Simulation summary

## amorphous InGaZnO4 with 6.9 OH per nm², band of the Ga-O stretch of OH bonded to Ga (the lower in wavenumber of 2 such; one mode per cell) at the reacting site after the step O-ZrCl3* + H2O → O-ZrCl2(OH)* + HCl (earlier: ZrCl4 binds at O-H and loses Cl as HCl), 1.2 nm² cell
DFT (PBEsol) results
remark: such values missed their lab check in r2SCAN+rVV10; one small patch, and a learned potential made the glass; other bonds also changed, which the equation doesn't show; the product may have lower forms
wave number (harmonic): 607 cm^-1

## Ir(111) covered by a quarter monolayer of fcc-hollow O in a (2×2) structure, band of the Ir-H stretch of IrH bonded to 9 Ir (one mode per cell) at the reacting site after the step Pt(MeCp)Me3 → C9H15Pt* + H* (Pt(MeCp)Me3 dissociates at a C-H bond of the ring's methyl), 1.0 nm² cell
rev-vdW-DF2 results
remark: such values missed their lab check in r2SCAN+rVV10; the product may have lower forms
wave number (harmonic): 2122 cm^-1

## bare α-Al2O3(0001), band of the Hf-Cl stretch of Cl bonded to Hf (mixed with the motion of the slab's own bonds; 2 modes per cell) at the reacting site before the step HfCl3* → HfCl2* + Cl* (earlier: HfCl4 dissociates at its bond to Cl), 1.4 nm² cell
rev-vdW-DF2 results
remark: such values missed their lab check in r2SCAN+rVV10; other bonds also changed, which the equation doesn't show; less sure, as it couples to atoms that were held
intensity-weighted mean harmonic frequency: 372 cm^-1

## hydroxylated α-cristobalite SiO2(101) (single silanols, 4.9 OH/nm²), band of the O-H stretch of weakly hydrogen-bonded OH bonded to Si (the higher in wavenumber of 2 such; one mode per cell) at the reacting site after the step Zn-O-H* + HfCl4 → Zn-O-HfCl3* + HCl (earlier: ZnMe2 binds at O-H and loses Me as CH4, then H2O replaces the grafted group's Me with OH, releasing CH4), 1.6 nm² cell
rev-vdW-DF2 results
remark: such values missed their lab check in r2SCAN+rVV10; the product may have lower forms
wave number (harmonic): 3646 cm^-1